1. Cr3Si/Si(111) interface, with Zn segregated at the interface: r2SCAN with HSE06 band edges (remark: this method failed its lab check) Schottky barrier height for electrons 0.35 eV, Schottky barrier height for holes 0.77 eV